DFT results

## S2SnSr (space group Cm, No. 8)
PET-OMAD-S (machine-learned potential) results
volume: 26 Å³/atom

## SeSnTeZn (space group Pm, No. 6)
hybrid DFT (HSE06) results
volume: 31 Å³/atom